DFT results

Ga3Pt4YSr2 (#115) was studied in r²SCAN, where its interband part of Im ε(ω) at a photon energy of 0.5 eV equals 56, its interband part of Im ε(ω) at a photon energy of 0.75 eV equals 47, its interband part of Im ε(ω) at a photon energy of 1 eV equals 29, its interband part of Im ε(ω) at a photon energy of 1.25 eV equals 23, its interband part of Im ε(ω) at a photon energy of 1.5 eV equals 21 and its interband part of Im ε(ω) at a photon energy of 2 eV equals 10.